Relaxed structures from a DFT study of Sc on Ag's site at the 1/2⟨110⟩ edge dislocation in Ag (Fm-3m)

They can include metastable forms and reference structures, such as a clean host or a free molecule. Learned potentials proposed many of the starting structures, and made any amorphous part.

The defect in the dipole's cell (Ag743Sc), relaxed in PBEsol with the first 504 atoms held:
744
Lattice="44.7243 0 0 0.0742 28.0606 2.4825 0 0 9.93" pbc="T T T"
Ag 2.851 1.278 0.74
Ag 17.828 1.309 0.727
Ag 5.831 1.37 0.713
Ag 8.823 1.406 0.7
Ag 11.834 1.407 0.698
Ag 14.84 1.382 0.706
Ag 21.371 8.113 0.733
Ag 35.686 0.871 0.828
Ag 38.652 0.923 0.821
Ag 41.619 1.02 0.801
Ag 44.594 1.149 0.772
Ag 20.813 1.187 0.76
Ag 2.205 8.219 0.763
Ag 18.615 8.267 0.823
Ag 4.942 8.344 0.886
Ag 15.89 8.344 0.969
Ag 7.666 8.354 1.034
Ag 10.408 8.318 1.119
Ag 13.159 8.323 1.093
Ag 7.291 3.689 1.427
Ag 10.323 3.689 1.405
Ag 13.361 3.683 1.412
Ag 16.388 3.652 1.448
Ag 22.384 3.413 1.539
Ag 1.283 3.509 1.516
Ag 19.396 3.549 1.497
Ag 4.277 3.631 1.471
Ag 34.165 10.188 1.512
Ag 36.99 10.206 1.524
Ag 39.812 10.262 1.542
Ag 28.304 3.215 1.581
Ag 31.247 3.175 1.585
Ag 34.188 3.17 1.587
Ag 37.128 3.201 1.586
Ag 25.353 3.294 1.567
Ag 40.073 3.27 1.574
Ag 43.03 3.377 1.551
Ag 42.62 10.367 1.566
Ag 0.684 10.513 1.605
Ag 20.121 10.562 1.635
Ag 39.712 17.345 1.584
Ag 3.462 10.659 1.667
Ag 6.243 10.733 1.748
Ag 17.342 10.686 1.708
Ag 42.49 17.479 1.653
Ag 0.55 17.631 1.697
Ag 3.353 17.748 1.724
Ag 6.171 17.817 1.743
Ag 14.646 17.824 1.748
Ag 9.02 10.729 1.817
Ag 11.79 10.718 1.832
Ag 14.562 10.723 1.789
Ag 8.997 17.844 1.758
Ag 11.822 17.844 1.761
Ag 8.808 5.973 2.09
Ag 11.844 5.965 2.076
Ag 14.892 5.957 2.115
Ag 17.975 5.896 2.209
Ag 5.738 5.956 2.161
Ag 41.464 5.625 2.344
Ag 23.972 5.651 2.331
Ag 44.409 5.737 2.311
Ag 21.005 5.773 2.288
Ag 2.676 5.865 2.253
Ag 29.819 5.511 2.363
Ag 32.726 5.492 2.366
Ag 35.631 5.503 2.367
Ag 38.542 5.545 2.361
Ag 26.904 5.562 2.354
Ag 38.371 12.588 2.378
Ag 41.173 12.672 2.41
Ag 43.964 12.809 2.443
Ag 7.437 27.154 2.445
Ag 10.408 27.176 2.444
Ag 13.383 27.163 2.445
Ag 2.026 12.96 2.481
Ag 4.818 13.067 2.527
Ag 40.976 19.775 2.482
Ag 40.269 26.726 2.541
Ag 43.249 26.849 2.509
Ag 1.503 26.981 2.479
Ag 4.472 27.089 2.455
Ag 16.354 27.112 2.452
Ag 7.614 13.105 2.576
Ag 10.404 13.104 2.605
Ag 13.193 13.098 2.594
Ag 15.985 13.076 2.55
Ag 43.745 19.926 2.555
Ag 1.839 20.052 2.575
Ag 4.688 20.14 2.578
Ag 7.549 20.188 2.581
Ag 10.413 20.203 2.584
Ag 13.275 20.193 2.583
Ag 37.287 26.649 2.564
Ag 1.36 1.215 3.238
Ag 4.34 1.331 3.207
Ag 19.32 1.252 3.226
Ag 7.325 1.394 3.187
Ag 10.328 1.41 3.181
Ag 13.339 1.399 3.183
Ag 16.335 1.353 3.197
Ag 31.307 7.837 3.17
Ag 34.17 7.833 3.171
Ag 25.595 7.933 3.179
Ag 28.447 7.867 3.174
Ag 37.033 7.854 3.174
Ag 39.893 7.911 3.177
Ag 22.768 8.042 3.195
Ag 42.737 8.008 3.181
Ag 0.821 8.142 3.21
Ag 39.749 14.986 3.238
Ag 34.2 0.86 3.31
Ag 37.169 0.891 3.308
Ag 40.134 0.966 3.295
Ag 43.105 1.082 3.269
Ag 19.987 8.192 3.252
Ag 3.578 8.291 3.299
Ag 42.539 15.107 3.282
Ag 0.601 15.26 3.319
Ag 17.251 8.322 3.375
Ag 6.304 8.363 3.445
Ag 3.395 15.386 3.351
Ag 6.198 15.457 3.383
Ag 9.004 15.478 3.409
Ag 11.808 15.476 3.415
Ag 14.612 15.46 3.395
Ag 0.195 22.325 3.434
Ag 3.134 22.431 3.405
Ag 6.052 22.502 3.391
Ag 8.961 22.537 3.387
Ag 11.866 22.54 3.388
Ag 14.774 22.515 3.392
Ag 14.527 8.338 3.522
Ag 41.941 22.197 3.485
Ag 9.034 8.334 3.572
Ag 11.785 8.315 3.603
Ag 38.895 22.092 3.571
Ag 5.781 3.67 3.93
Ag 8.806 3.692 3.894
Ag 11.843 3.686 3.887
Ag 14.876 3.675 3.91
Ag 23.871 3.349 4.037
Ag 41.549 3.32 4.047
Ag 44.516 3.442 4.017
Ag 20.892 3.481 4.002
Ag 2.778 3.575 3.977
Ag 17.894 3.609 3.955
Ag 35.578 10.193 3.999
Ag 38.402 10.228 4.015
Ag 41.218 10.309 4.035
Ag 26.83 3.249 4.058
Ag 29.776 3.19 4.066
Ag 32.718 3.168 4.068
Ag 35.658 3.181 4.069
Ag 38.599 3.23 4.064
Ag 44.016 10.436 4.065
Ag 2.073 10.59 4.115
Ag 41.101 17.405 4.104
Ag 18.733 10.634 4.151
Ag 4.852 10.708 4.189
Ag 15.952 10.715 4.233
Ag 43.88 17.557 4.16
Ag 1.949 17.695 4.195
Ag 4.76 17.789 4.216
Ag 7.584 17.835 4.234
Ag 10.41 17.846 4.244
Ag 13.234 17.837 4.239
Ag 43.327 24.556 4.23
Ag 1.575 24.684 4.197
Ag 4.529 24.784 4.176
Ag 7.472 24.844 4.168
Ag 16.298 24.805 4.175
Ag 10.412 24.866 4.168
Ag 13.353 24.854 4.169
Ag 7.633 10.738 4.27
Ag 10.406 10.721 4.314
Ag 13.175 10.72 4.3
Ag 40.337 24.427 4.273
Ag 16.433 5.937 4.64
Ag 7.278 5.972 4.6
Ag 10.327 5.968 4.559
Ag 13.363 5.963 4.571
Ag 19.499 5.839 4.736
Ag 4.199 5.92 4.693
Ag 28.363 5.532 4.842
Ag 31.273 5.498 4.847
Ag 34.178 5.494 4.849
Ag 37.086 5.52 4.848
Ag 25.441 5.602 4.827
Ag 40.001 5.581 4.837
Ag 22.495 5.708 4.795
Ag 42.932 5.678 4.812
Ag 1.173 5.801 4.769
Ag 36.968 12.568 4.845
Ag 39.773 12.623 4.877
Ag 42.57 12.736 4.909
Ag 0.633 12.886 4.944
Ag 39.609 19.711 4.902
Ag 2.988 27.04 4.948
Ag 5.954 27.127 4.931
Ag 14.869 27.143 4.93
Ag 17.839 27.069 4.942
Ag 8.922 27.17 4.926
Ag 11.896 27.174 4.927
Ag 3.421 13.022 4.986
Ag 17.383 13.045 5.007
Ag 6.216 13.094 5.035
Ag 42.354 19.851 5.01
Ag 38.779 26.68 5.037
Ag 41.759 26.784 5.008
Ag 44.739 26.916 4.976
Ag 9.01 13.107 5.078
Ag 11.798 13.101 5.087
Ag 14.588 13.092 5.058
Ag 0.425 19.994 5.052
Ag 3.261 20.101 5.06
Ag 6.118 20.168 5.062
Ag 8.981 20.199 5.065
Ag 11.844 20.201 5.067
Ag 14.705 20.178 5.064
Ag 44.594 1.149 5.736
Ag 20.813 1.187 5.725
Ag 2.851 1.278 5.705
Ag 17.828 1.309 5.692
Ag 5.831 1.37 5.678
Ag 8.823 1.406 5.665
Ag 11.834 1.407 5.663
Ag 14.84 1.382 5.671
Ag 29.877 7.848 5.654
Ag 32.739 7.832 5.652
Ag 35.602 7.84 5.655
Ag 27.019 7.895 5.659
Ag 38.464 7.878 5.658
Ag 24.177 7.982 5.667
Ag 41.318 7.954 5.66
Ag 21.371 8.113 5.698
Ag 44.147 8.07 5.673
Ag 2.206 8.219 5.728
Ag 38.352 14.95 5.695
Ag 41.145 15.039 5.744
Ag 35.686 0.87 5.793
Ag 38.651 0.923 5.786
Ag 41.619 1.02 5.766
Ag 18.615 8.267 5.788
Ag 43.932 15.184 5.784
Ag 1.997 15.329 5.818
Ag 4.796 15.429 5.849
Ag 4.942 8.344 5.851
Ag 15.89 8.344 5.934
Ag 16.013 15.44 5.86
Ag 7.601 15.472 5.88
Ag 10.407 15.479 5.898
Ag 13.21 15.471 5.89
Ag 43.437 22.262 5.939
Ag 1.668 22.382 5.9
Ag 4.594 22.471 5.879
Ag 7.507 22.523 5.871
Ag 10.414 22.542 5.87
Ag 13.32 22.531 5.872
Ag 7.666 8.354 5.999
Ag 40.428 22.137 6.005
Ag 10.408 8.318 6.084
Ag 13.159 8.323 6.058
Ag 4.277 3.631 6.436
Ag 7.291 3.689 6.392
Ag 10.324 3.689 6.37
Ag 13.361 3.683 6.378
Ag 16.388 3.652 6.413
Ag 28.304 3.215 6.546
Ag 25.353 3.294 6.532
Ag 40.073 3.27 6.54
Ag 22.384 3.413 6.504
Ag 43.03 3.377 6.516
Ag 1.283 3.509 6.481
Ag 19.396 3.549 6.462
Ag 34.165 10.188 6.477
Ag 36.99 10.206 6.489
Ag 39.812 10.262 6.507
Ag 42.62 10.367 6.531
Ag 39.712 17.345 6.549
Ag 31.247 3.175 6.55
Ag 34.188 3.17 6.552
Ag 37.128 3.201 6.55
Ag 0.684 10.512 6.57
Ag 20.121 10.562 6.6
Ag 3.462 10.659 6.632
Ag 42.49 17.479 6.618
Ag 8.942 24.859 6.65
Ag 6.243 10.733 6.713
Ag 17.343 10.687 6.673
Ag 0.55 17.631 6.662
Ag 3.353 17.748 6.689
Ag 6.171 17.817 6.708
Ag 8.997 17.844 6.723
Ag 11.822 17.844 6.725
Ag 14.646 17.824 6.713
Ag 41.834 24.489 6.733
Ag 0.092 24.622 6.695
Ag 3.054 24.738 6.667
Ag 6.001 24.819 6.653
Ag 14.825 24.834 6.654
Ag 11.883 24.864 6.651
Ag 9.02 10.73 6.781
Ag 11.79 10.718 6.797
Ag 14.563 10.723 6.754
Ag 38.835 24.379 6.779
Ag 11.843 5.965 7.041
Ag 5.738 5.956 7.126
Ag 8.807 5.973 7.055
Ag 14.893 5.957 7.08
Ag 2.676 5.865 7.218
Ag 17.974 5.896 7.174
Ag 29.819 5.511 7.328
Ag 32.726 5.492 7.331
Ag 35.631 5.503 7.332
Ag 38.542 5.546 7.326
Ag 26.904 5.562 7.319
Ag 41.464 5.625 7.309
Ag 23.972 5.651 7.296
Ag 44.409 5.737 7.276
Ag 21.005 5.773 7.252
Ag 38.371 12.589 7.343
Ag 41.173 12.673 7.375
Ag 43.964 12.809 7.408
Ag 2.026 12.96 7.446
Ag 40.976 19.775 7.447
Ag 1.503 26.981 7.444
Ag 4.472 27.089 7.42
Ag 16.354 27.112 7.416
Ag 7.437 27.154 7.41
Ag 10.408 27.176 7.409
Ag 13.383 27.163 7.411
Ag 4.818 13.067 7.492
Ag 7.614 13.105 7.541
Ag 15.985 13.076 7.515
Ag 43.745 19.926 7.52
Ag 1.839 20.052 7.54
Ag 4.688 20.14 7.543
Ag 7.549 20.188 7.546
Ag 10.413 20.203 7.549
Ag 13.275 20.193 7.548
Ag 37.287 26.649 7.529
Ag 40.269 26.726 7.506
Ag 43.249 26.849 7.474
Ag 10.404 13.104 7.57
Ag 13.192 13.098 7.559
Ag 10.327 1.41 8.146
Ag 13.339 1.398 8.148
Ag 31.307 7.837 8.135
Ag 34.17 7.833 8.136
Ag 25.595 7.933 8.144
Ag 28.447 7.867 8.139
Ag 37.033 7.854 8.139
Ag 39.893 7.911 8.141
Ag 42.737 8.008 8.146
Ag 43.105 1.082 8.234
Ag 1.36 1.215 8.203
Ag 4.34 1.331 8.172
Ag 19.32 1.252 8.191
Ag 7.325 1.394 8.152
Ag 16.335 1.353 8.162
Ag 22.768 8.043 8.16
Ag 0.821 8.142 8.175
Ag 19.987 8.192 8.217
Ag 39.749 14.986 8.203
Ag 42.539 15.107 8.247
Ag 34.2 0.86 8.275
Ag 37.169 0.891 8.273
Ag 40.134 0.966 8.26
Ag 3.578 8.291 8.264
Ag 17.251 8.322 8.34
Ag 0.601 15.26 8.284
Ag 3.395 15.386 8.316
Ag 6.198 15.457 8.348
Ag 6.304 8.363 8.41
Ag 9.004 15.478 8.374
Ag 11.808 15.476 8.38
Ag 14.612 15.46 8.36
Ag 41.941 22.198 8.45
Ag 0.196 22.325 8.399
Ag 3.134 22.43 8.37
Ag 6.052 22.502 8.356
Ag 8.961 22.537 8.352
Ag 11.866 22.54 8.353
Ag 14.774 22.515 8.357
Ag 9.034 8.333 8.537
Ag 14.527 8.338 8.487
Ag 38.895 22.092 8.536
Ag 11.785 8.315 8.568
Ag 2.778 3.575 8.942
Ag 17.894 3.609 8.92
Ag 5.782 3.67 8.895
Ag 8.805 3.692 8.86
Ag 11.843 3.686 8.852
Ag 14.877 3.675 8.874
Ag 26.83 3.249 9.023
Ag 29.776 3.19 9.031
Ag 32.718 3.168 9.033
Ag 35.658 3.181 9.034
Ag 38.599 3.23 9.029
Ag 23.871 3.349 9.002
Ag 41.55 3.319 9.012
Ag 44.516 3.442 8.982
Ag 20.893 3.481 8.967
Ag 35.578 10.193 8.964
Ag 38.402 10.228 8.98
Ag 41.218 10.309 9
Ag 44.016 10.436 9.03
Ag 2.073 10.59 9.08
Ag 18.732 10.634 9.116
Ag 41.101 17.405 9.068
Ag 43.88 17.557 9.124
Ag 4.529 24.783 9.141
Ag 7.472 24.844 9.133
Ag 16.298 24.805 9.14
Ag 10.413 24.866 9.133
Ag 13.353 24.854 9.134
Ag 4.852 10.708 9.154
Ag 7.633 10.737 9.235
Ag 15.952 10.715 9.198
Ag 1.949 17.695 9.159
Ag 4.761 17.789 9.18
Ag 7.584 17.835 9.198
Ag 10.41 17.847 9.208
Ag 13.234 17.837 9.203
Ag 40.337 24.427 9.238
Ag 43.327 24.556 9.195
Ag 1.575 24.684 9.162
Ag 10.405 10.721 9.279
Ag 13.175 10.721 9.265
Ag 10.328 5.968 9.524
Ag 13.363 5.963 9.535
Ag 16.434 5.937 9.606
Ag 7.278 5.973 9.566
Ag 1.173 5.801 9.734
Ag 19.5 5.839 9.701
Ag 4.199 5.92 9.658
Ag 28.363 5.532 9.807
Ag 31.273 5.498 9.812
Ag 34.178 5.494 9.814
Ag 37.086 5.52 9.813
Ag 25.441 5.602 9.792
Ag 40.001 5.581 9.802
Ag 22.495 5.708 9.76
Ag 42.932 5.678 9.777
Ag 36.968 12.568 9.81
Ag 39.773 12.623 9.842
Ag 42.57 12.736 9.874
Ag 0.633 12.886 9.909
Ag 39.609 19.711 9.866
Ag 44.739 26.916 9.94
Ag 2.988 27.04 9.912
Ag 5.954 27.127 9.895
Ag 14.869 27.143 9.894
Ag 17.839 27.069 9.906
Ag 8.921 27.17 9.89
Ag 11.896 27.174 9.892
Ag 3.421 13.022 9.951
Ag 17.383 13.045 9.972
Ag 6.216 13.094 10
Ag 9.01 13.106 10.043
Ag 14.588 13.092 10.023
Ag 42.354 19.851 9.974
Ag 0.425 19.994 10.016
Ag 3.261 20.101 10.024
Ag 6.118 20.168 10.026
Ag 8.981 20.199 10.029
Ag 11.844 20.201 10.031
Ag 14.705 20.178 10.028
Ag 38.779 26.68 10.001
Ag 41.759 26.784 9.972
Ag 11.798 13.101 10.052
Ag 29.877 7.848 10.619
Ag 32.739 7.832 10.617
Ag 35.602 7.84 10.62
Ag 27.019 7.895 10.624
Ag 38.464 7.878 10.623
Ag 24.177 7.982 10.632
Ag 41.318 7.954 10.625
Ag 44.147 8.07 10.638
Ag 38.352 14.95 10.66
Ag 41.145 15.039 10.708
Ag 43.932 15.184 10.748
Ag 1.997 15.329 10.782
Ag 4.796 15.429 10.813
Ag 16.014 15.439 10.824
Ag 7.601 15.472 10.844
Ag 4.595 22.471 10.843
Ag 7.507 22.523 10.835
Ag 10.414 22.542 10.834
Ag 13.32 22.531 10.836
Ag 10.406 15.479 10.862
Ag 13.21 15.471 10.854
Ag 43.437 22.262 10.903
Ag 1.668 22.382 10.864
Ag 40.428 22.137 10.969
Ag 3.054 24.739 11.631
Ag 6.002 24.819 11.617
Ag 14.825 24.834 11.618
Ag 8.943 24.859 11.614
Ag 11.883 24.864 11.615
Ag 38.835 24.379 11.743
Ag 41.834 24.489 11.697
Ag 0.092 24.622 11.659
Ag 26.768 0.946 0.816
Ag 29.74 0.883 0.825
Ag 32.715 0.859 0.827
Ag 23.794 1.053 0.793
Ag 28.517 10.221 1.529
Ag 31.34 10.192 1.514
Ag 25.703 10.288 1.553
Ag 22.903 10.405 1.586
Ag 25.829 17.373 1.582
Ag 23.048 17.505 1.647
Ag 20.265 17.662 1.695
Ag 17.462 17.768 1.724
Ag 30.056 19.687 2.201
Ag 32.805 19.716 2.151
Ag 35.536 19.691 2.206
Ag 32.761 12.554 2.338
Ag 35.566 12.557 2.349
Ag 38.254 19.674 2.345
Ag 27.154 12.609 2.387
Ag 29.958 12.567 2.354
Ag 24.357 12.706 2.422
Sc 27.306 19.75 2.351
Ag 21.567 12.851 2.458
Ag 18.779 12.995 2.499
Ag 24.538 19.795 2.477
Ag 21.768 19.957 2.548
Ag 25.288 26.758 2.535
Ag 22.306 26.883 2.502
Ag 19.327 27.014 2.471
Ag 18.967 20.08 2.572
Ag 16.129 20.155 2.579
Ag 31.282 26.633 2.575
Ag 34.29 26.624 2.573
Ag 28.278 26.674 2.56
Ag 28.582 14.947 3.193
Ag 31.373 14.933 3.154
Ag 34.162 14.926 3.153
Ag 36.954 14.931 3.187
Ag 25.788 15.012 3.243
Ag 28.254 0.91 3.302
Ag 31.227 0.867 3.308
Ag 25.283 0.995 3.288
Ag 22.301 1.122 3.262
Ag 22.999 15.144 3.286
Ag 20.21 15.295 3.324
Ag 17.415 15.406 3.358
Ag 20.631 22.359 3.432
Ag 17.693 22.456 3.405
Ag 23.615 22.231 3.486
Ag 29.691 22.055 3.629
Ag 26.651 22.165 3.609
Ag 32.774 22.067 3.677
Ag 35.82 22.061 3.655
Ag 29.998 17.314 3.947
Ag 32.772 17.314 3.921
Ag 35.546 17.298 3.95
Ag 27.108 10.248 4.023
Ag 29.928 10.204 4.002
Ag 32.753 10.188 3.993
Ag 27.223 17.327 4.031
Ag 38.323 17.308 4.025
Ag 24.301 10.341 4.05
Ag 21.511 10.481 4.09
Ag 24.444 17.44 4.102
Ag 21.662 17.591 4.157
Ag 18.865 17.722 4.193
Ag 16.055 17.801 4.22
Ag 22.226 24.589 4.225
Ag 19.253 24.716 4.193
Ag 31.254 24.337 4.342
Ag 34.299 24.342 4.346
Ag 28.243 24.386 4.322
Ag 37.329 24.351 4.319
Ag 25.198 24.485 4.28
Ag 31.405 19.716 4.643
Ag 34.154 19.709 4.649
Ag 31.36 12.559 4.825
Ag 34.163 12.555 4.824
Ag 28.672 19.679 4.784
Ag 36.888 19.673 4.751
Ag 28.556 12.584 4.851
Ag 25.754 12.651 4.886
Ag 22.961 12.774 4.922
Ag 25.934 19.753 4.903
Ag 20.174 12.929 4.96
Ag 23.18 19.885 4.994
Ag 20.392 20.025 5.05
Ag 26.784 26.707 5.032
Ag 23.788 26.828 5.007
Ag 20.814 26.952 4.968
Ag 17.559 20.123 5.058
Ag 29.782 26.647 5.05
Ag 32.783 26.623 5.055
Ag 35.791 26.631 5.053
Ag 32.766 14.932 5.63
Ag 35.557 14.927 5.648
Ag 29.978 14.938 5.651
Ag 27.184 14.963 5.707
Ag 24.393 15.072 5.748
Ag 26.768 0.945 5.781
Ag 29.739 0.883 5.79
Ag 32.714 0.86 5.792
Ag 23.794 1.053 5.759
Ag 21.606 15.223 5.787
Ag 18.813 15.359 5.823
Ag 22.112 22.297 5.937
Ag 19.158 22.412 5.899
Ag 16.231 22.489 5.879
Ag 25.118 22.176 6.019
Ag 28.204 22.088 6.106
Ag 31.255 22.069 6.149
Ag 37.354 22.066 6.101
Ag 34.292 22.063 6.154
Ag 31.387 17.314 6.411
Ag 34.157 17.309 6.409
Ag 28.517 10.22 6.493
Ag 31.34 10.192 6.478
Ag 25.702 10.288 6.517
Ag 28.612 17.308 6.475
Ag 36.932 17.296 6.466
Ag 22.903 10.405 6.55
Ag 25.832 17.374 6.55
Ag 23.052 17.513 6.615
Ag 20.265 17.662 6.658
Ag 17.462 17.768 6.69
Ag 23.716 24.523 6.736
Ag 20.735 24.657 6.691
Ag 17.773 24.765 6.664
Ag 32.779 24.345 6.831
Ag 35.815 24.341 6.818
Ag 26.722 24.405 6.774
Ag 29.748 24.358 6.816
Ag 32.776 19.719 7.114
Ag 30.041 19.698 7.188
Ag 35.524 19.691 7.169
Ag 29.958 12.567 7.318
Ag 32.761 12.557 7.303
Ag 35.566 12.557 7.314
Ag 27.297 19.697 7.31
Ag 38.248 19.675 7.309
Ag 27.155 12.604 7.354
Ag 24.357 12.704 7.386
Ag 21.567 12.852 7.422
Ag 24.55 19.803 7.43
Ag 19.325 27.015 7.437
Ag 18.779 12.995 7.464
Ag 21.795 19.959 7.514
Ag 18.979 20.079 7.536
Ag 16.134 20.155 7.544
Ag 31.28 26.634 7.537
Ag 34.289 26.624 7.537
Ag 28.277 26.676 7.518
Ag 25.29 26.757 7.501
Ag 22.305 26.884 7.47
Ag 31.374 14.934 8.119
Ag 34.162 14.927 8.116
Ag 22.304 1.117 8.225
Ag 28.582 14.949 8.159
Ag 36.954 14.932 8.153
Ag 25.788 15.013 8.208
Ag 28.253 0.91 8.269
Ag 31.226 0.865 8.274
Ag 25.282 0.994 8.253
Ag 22.997 15.14 8.251
Ag 20.21 15.296 8.287
Ag 17.414 15.406 8.324
Ag 20.632 22.358 8.399
Ag 17.692 22.455 8.369
Ag 26.664 22.115 8.541
Ag 23.616 22.228 8.458
Ag 29.743 22.08 8.612
Ag 32.778 22.068 8.643
Ag 35.818 22.06 8.618
Ag 30.003 17.312 8.919
Ag 32.776 17.313 8.884
Ag 35.544 17.299 8.914
Ag 27.108 10.246 8.989
Ag 29.927 10.202 8.967
Ag 32.753 10.186 8.957
Ag 24.301 10.34 9.015
Ag 27.223 17.333 8.997
Ag 38.323 17.309 8.989
Ag 21.509 10.48 9.054
Ag 24.436 17.427 9.065
Ag 21.657 17.59 9.12
Ag 18.865 17.721 9.158
Ag 16.054 17.801 9.184
Ag 25.222 24.454 9.237
Ag 22.227 24.587 9.193
Ag 19.253 24.715 9.159
Ag 34.299 24.343 9.311
Ag 28.233 24.392 9.264
Ag 31.263 24.353 9.312
Ag 37.329 24.351 9.283
Ag 31.406 19.713 9.623
Ag 34.154 19.71 9.607
Ag 28.662 19.706 9.716
Ag 36.887 19.673 9.716
Ag 28.556 12.582 9.815
Ag 31.362 12.552 9.788
Ag 34.163 12.554 9.788
Ag 25.919 19.723 9.842
Ag 25.754 12.65 9.851
Ag 22.958 12.766 9.885
Ag 20.174 12.929 9.924
Ag 20.815 26.951 9.933
Ag 23.179 19.88 9.972
Ag 20.39 20.024 10.008
Ag 17.559 20.122 10.023
Ag 29.776 26.648 10.015
Ag 32.785 26.627 10.021
Ag 35.791 26.631 10.017
Ag 26.782 26.706 9.997
Ag 23.799 26.815 9.966
Ag 29.984 14.923 10.613
Ag 32.77 14.927 10.595
Ag 35.557 14.926 10.613
Ag 27.184 14.969 10.666
Ag 24.387 15.059 10.71
Ag 21.604 15.219 10.752
Ag 18.814 15.359 10.788
Ag 16.231 22.489 10.844
Ag 22.119 22.295 10.905
Ag 19.156 22.411 10.863
Ag 25.167 22.15 10.993
Ag 28.211 22.129 11.039
Ag 31.263 22.072 11.121
Ag 34.295 22.063 11.121
Ag 37.352 22.066 11.065
Ag 28.618 17.307 11.429
Ag 31.393 17.304 11.372
Ag 34.16 17.307 11.376
Ag 36.932 17.295 11.43
Ag 17.773 24.765 11.629
Ag 26.726 24.416 11.747
Ag 23.725 24.516 11.69
Ag 20.738 24.655 11.654
Ag 32.782 24.346 11.799
Ag 35.817 24.341 11.783
Ag 29.754 24.368 11.783
